Computed values

| compound | space group | theory | remark | result |
|---|---|---|---|---|
| Ti3FeB7 | Cmcm | DFT-r2SCAN | - | g(EF) 0.33 per eV per atom |
| Cs2NaTlSb2 | Ibam | r²SCAN shifted to the HSE06 gap+SOC | - | a-axis refractive index at 589 nm 2.83; refractive index at 589 nm for light polarized along b 3.04; refractive index n in the crystallographic c direction at λ = 589 nm 3.63 |
| Ta2Se9 | C2/c | r²SCAN+rVV10 | - | electron DOS effective mass 1.9 m_e; electron effective density of states (Nc) at 300 K 6.4e+19 cm^-3; spacing of the two lowest CBs 0.00 eV; valence-band hole effective mass 2.7 m_e; m*_DOS,h 3.5 m_e; effective density of states for holes at T = 300 K 1.7e+20 cm^-3 |
| UGeCl6 | R-3 | r²SCAN+U | - | average Bader charge of U 2.44 e; average Bader charge of Ge 1.24 e; average Bader charge of Cl -0.61 e |
| Fr2ZrTe3O12 | R-3m | DFT-r2SCAN | - | CBM effective mass 0.49 m_e |
| LaNiGa2Al4 | P4/mmm | DFT-r2SCAN | - | formation energy per atom -0.6 eV/atom |
| Ga2TiO5 | P2_1 | DFT-r2SCAN | - | n(O 2p) per atom summed over filled states 4.9; occupied O 2p band center relative to the valence band maximum -2.20 eV |
| Tl2HgPuS4 | P2/m | r²SCAN+rVV10 | - | electron effective mass along [10−1] 9.1 m_e; me* at 9° from [101] 30 m_e; me*[010] 33 m_e |
| Ba7Al10 | R-3m | DFT-r2SCAN | - | μ_0M_s 0.016 T; spin polarisation P(EF) 10 % |
| C14H15AlBCl4NO2 | P-1 | r²SCAN+rVV10 | - | average atomic basin volume of chlorine from Bader analysis 35.5 Å3 |
| Sc4N2S3 | C2/m | r²SCAN shifted to the HSE06 gap | - | refractive index at 589 nm at 23° to the c axis 2.69; refractive index n at 15° from [100] (λ = 589 nm) 2.74; refractive index at 589 nm for light polarized along b 2.76 |
| K4Tb3HoS8 | R-3m | r²SCAN+rVV10 | - | effective hole mass parallel to the ab plane 0.61 m_e; hole effective mass along the c axis 3.6 m_e |
| C30H30Fe2N6O11 | C2 | r²SCAN+rVV10 | - | net spin moment 0.0 μB per atom |
| MgNiAl4O8 | R3m | r²SCAN+U shifted to the HSE06 gap | - | direct optical absorption onset E_onset at 1 μm⁻¹ 5.44 eV; calculated offset of the absorption onset above the band gap 0.27 eV; direct optical absorption onset E_onset at 10 μm⁻¹ 5.65 eV; direct contribution to the absorption coefficient at 589 nm 0.00 per μm; maximum theoretical PV efficiency for a 0.5-micrometer-thick absorber (direct absorption only) 0.0 % |
| AuSbAs | P213 | DFT-r2SCAN | - | wavelength of the dip in R(λ) 510 nm; reflectivity at the bottom of the spectral dip 57 % |
| Zr3NiIrPtAl3 | P-6 | DFT-r2SCAN | - | average atomic basin volume of zirconium from Bader analysis 13.6 Å3; average atomic basin volume of nickel from Bader analysis 25.0 Å3; average atomic basin volume of iridium from Bader analysis 28.8 Å3; average atomic basin volume of platinum from Bader analysis 28.6 Å3; average atomic basin volume of aluminum from Bader analysis 9.9 Å3 |
| delta-TaNi3 | - | DFT-r2SCAN | metallic, and in good metals electrons carry most of the heat | B/G ratio 2.70; longitudinal elastic wave velocity (vl) 5.43 km/s; transverse sound velocity 2.70 km/s; mean sound speed 3.03 km/s; Debye temp. 395 K; minimum lattice thermal conductivity 1.2 W m-1 K-1 |
| MnPdAsO6 | C2/c | r²SCAN+U | - | n(As 4p) per atom summed over filled states 1.1; occupied As 4p band center relative to the valence band maximum -6.31 eV; n(O 2p) per atom summed over filled states 4.9; occupied O 2p band center relative to the valence band maximum -3.60 eV |
| ScPd2Ge | Cmcm | DFT-r2SCAN | - | g(EF) 0.39 per eV per atom |
| Fe4NiPt5 | P4/mmm | DFT-r2SCAN | - | formation energy per atom -0.3 eV/atom |
| BaBiNpO2 | P1 | DFT-HSE06 | - | calculated band-gap energy 0.0 eV |
| ZrS2IBr | P-1 | r²SCAN+rVV10 | - | m*_DOS,h 3.8 m_e; effective density of states for holes at T = 300 K 1.9e+20 cm^-3; splitting of the top two valence bands 0.29 eV |
| TmPdZn | P-62m | DFT-r2SCAN | - | ε′(633 nm) -8.8; absorptive part ε2 of the complex permittivity for 633 nm light 12 |
| SrCu4In2 | I4/mcm | DFT-r2SCAN | - | imaginary part of the dielectric constant due to interband transitions at 0.5 eV 89; imaginary part of the dielectric constant due to interband transitions at 0.75 eV 39; imaginary part of the dielectric constant due to interband transitions at 1 eV 30; imaginary part of the dielectric constant due to interband transitions at 1.25 eV 24; imaginary part of the dielectric constant due to interband transitions at 1.5 eV 17; imaginary part of the dielectric constant due to interband transitions at 2 eV 12 |